The band of the antisymmetric Si-C stretch of CH3 bonded to Si (mixed with the motion of the slab's own bonds; rock of CH3 bonded to Si; 2 modes per cell) at the reacting site before the step O-SiMe3* + HfCl4 → O-HfCl3* + SiMe3Cl (earlier: SiMe3(NMe2) binds at O-H and loses NMe2 as HNMe2) on (101)-oriented alpha-cristobalite SiO2 with 4.9 Q3 Si-OH surface sites per nm² (supercell cross-section 1.6 nm²) was studied in r2SCAN+rVV10 (remark: such values missed their lab check in r2SCAN+rVV10; less sure, as it couples to atoms that were held), where its min. harmonic freq. in the band equals 688 1/cm and its harmonic frequency ω of the band's highest-frequency mode equals 692 1/cm.
Within DD-PBE0 on r2SCAN geometries, an interstitial Pb atom in amorphous hydrogenated silicon nitride, a-SiN:H, containing 20 at.% H (charge q = +1, EF − E_VBM = Eg/2, mean of the per-cell minimum-energy sites) (remark: not checked against measurements; the glass is a bond-switching model; the guest binds to a flaw of the glass in some cells) is found to have a solution energy relative to an isolated Pb atom of -0.59 eV.
Within ωB97M-V//ωB97X-D3(BJ), the product complex of the gas-phase ligand exchange Ir(acac)(cod) + Al(CH3)3 → Ir(CH3)(cod) + Al(acac)(CH3)2 (singlet; acac: acetylacetonate, cod: 1,5-cyclooctadiene) (remark: not checked against measurements) is found to have a H − H(separated reactants) at 298 K of -201.8 kJ mol⁻¹.
outward diffusion of H at the Ru(10-10) surface (the most weakly bound atom of an adsorbed layer of 10.1 H atoms/nm² (7 per cell), with the others left on the surface, from its most stable site up to 2.15 Å deep to that on the surface) was studied in r2SCAN+rVV10 on rescaled rev-vdW-DF2 geometries (remark: not checked against measurements), where its overall electronic energy barrier (w/o ZPVE) equals 0.14 eV.